Co1 Cu1 Ru2 Ti4 (Amm2, No. 38) by TM (remark: doubtful: it includes the strain energy of another functional's geometry) => formation energy per atom -0.46 eV per atom
MgAu2SiTe4 (I-42m) by PET-OMat-S+D3(BJ) (machine-learned potential) => formation energy per atom -0.14 eV per atom
Pu1 Sn1 (Fm-3m, No. 225) by MACE-MPA-0 (machine-learned potential) (remark: not the ground state) => formation energy per atom -0.07 eV per atom
K2 Li1 Rb3 Sb2 (R-3m, No. 166) by r2SCAN => formation energy per atom -0.57 eV per atom
Ti3MoCN (Amm2) by MACE-MPA-0 (machine-learned potential) => formation energy per atom -0.91 eV per atom
NbMn8Ru3 (P3m1) by r2SCAN-L (remark: doubtful: it includes the strain energy of another functional's geometry) => formation energy per atom -0.01 eV per atom
Ta2Pd4Hg3 (C2/m) by LDA (remark: doubtful: it includes the strain energy of another functional's geometry) => formation energy per atom -0.27 eV per atom
BiSb3As4Se4 (Cm) by rev-vdW-DF2 => formation energy per atom -0.10 eV per atom
Ir6 Mo1 Ti8 W1 (I4/mmm, No. 139) by r2SCAN => formation energy per atom -0.76 eV per atom
Fe1 Ga1 Mn1 V1 (P4222, No. 93) by SevenNet-0 (machine-learned potential) => formation energy per atom -0.29 eV per atom
Ba1 Ca1 O6 Sn2 (R32, No. 155) by PBEsol => formation energy per atom -2.31 eV per atom
C6 Ti1 Zr5 (C2/m, No. 12) by r2SCAN => formation energy per atom -1.03 eV per atom
InAlBi2 (Amm2) by MACE-MPA-0 (machine-learned potential) => formation energy per atom 0.05 eV per atom
S4 Ta1 V1 (P-1, No. 2) by HSE06 (remark: doubtful: it includes the strain energy of another functional's geometry) => formation energy per atom -0.92 eV per atom
Zn4CdS4Te (I4/m) by SevenNet-l3i5 (machine-learned potential) => formation energy per atom -0.41 eV per atom
Zr5IrGa2 (I4/mmm) by MACE-MPA-0 (machine-learned potential) => formation energy per atom -0.44 eV per atom
Au2 Bi2 Sb1 Sn1 (Cm, No. 8) by PET-OMAD-S (machine-learned potential) (remark: doubtful) => formation energy per atom -0.04 eV per atom
Ge1 Si5 Ti3 (C2, No. 5) by PET-MAD-S 1.6 (machine-learned potential) => formation energy per atom -0.48 eV per atom
Mg2Zn5Se2Te5 (R3m) by r2SCAN => formation energy per atom -0.78 eV per atom
Cl5 Mn1 Tl3 (I4/mcm, No. 140) by r2SCAN => formation energy per atom -1.34 eV per atom
Al4 Pd1 Pt5 Sr2 (Cmmm, No. 65) by PET-OMat-S (machine-learned potential) => formation energy per atom -0.99 eV per atom
Cu2 Sn1 Zr1 (P63/mmc, No. 194) by r2SCAN => formation energy per atom -0.31 eV per atom
Ag1 Tl5 (P4/mmm, No. 123) by WC (remark: doubtful: it includes the strain energy of another functional's geometry) => formation energy per atom 0.05 eV per atom
Fe7Co (I4/mmm) by N12 => formation energy per atom 0.00 eV per atom
TlSbF6 (R-3m), started as R-3m by PBEsol => formation energy per atom -2.26 eV per atom
LiAgSr2Te2F2 (P-4m2) by PBEsol => formation energy per atom -2.15 eV per atom
In2 Sn1 Zr5 (I4/mmm, No. 139) by TM (remark: doubtful: it includes the strain energy of another functional's geometry) => formation energy per atom -0.46 eV per atom
Cd1 Ga1 Hf4 N2 (P-6m2, No. 187) by HSE06 (remark: doubtful: it includes the strain energy of another functional's geometry) => formation energy per atom -1.13 eV per atom
Pt2 S2 Se4 Ta1 (P3m1, No. 156) by LDA (remark: doubtful: it includes the strain energy of another functional's geometry) => formation energy per atom -0.55 eV per atom
Cu2 Ga2 Sr1 (P4/nmm, No. 129) by r2SCAN => formation energy per atom -0.31 eV per atom
Ag2 Cl3 Li1 (Cmcm, No. 63) by PBEsol (remark: doubtful: it relaxed to a cell whose proportions differ from the given one's by over 8%) => formation energy per atom -0.89 eV per atom
In7P4As3 (R3m), R3m order with 29% unlike pairs by r2SCAN => formation energy per atom -0.37 eV per atom